First-principles data

crystal; space group; case; theory; remark; result
RhFeSrAs2; I-4m2, #119; (100)-oriented surface, 4.0 Å thick film; HSE06; -; largest local spin magnetic moment μ_spin 3.106 μ_B
MnC4N6; P4_2/mnm, #136; boron incorporated on the carbon sublattice (B_C), 12.5% B doping; PBEsol; not the ground state; "total spin moment per cell 9 μ_B; largest local spin magnetic moment μ_spin 4.155 μ_B"
Pt8Fe2Mn; C2/m, #12; (100)-oriented surface, 13.3 Å thick film; PBEsol; -; surface energy 2.32 J/m^2
Ga5InN6; C2, #5; -; TASK; -; theoretical direct band gap 2.185 eV
PtHf3S4Te4; P2/m, #10; neutral tellurium vacancy defect (Vac_Te) (site 2 of 2), 24-atom host supercell, chemical potentials taken from the elemental phases; rVV10; -; formation energy E_f 2.30 eV
GaFe3Ta2; P6_3/mmc, #194; (10-10)-oriented surface, 4.2 Å thick film; PBEsol; -; surface energy 3.34 J/m^2
Mo2NbSe4Te2; Cm, #8; nanosheet, 1-layer slab; HSE06+D3(BJ); doubtful: it includes the strain energy of another functional's geometry; ΔHf -0.47 eV atom⁻¹
Al3Pt12Ta; P4/mmm, #123; -; r2SCAN; -; "lattice parameter a 3.918 angstrom; lattice constant c 15.60 angstrom"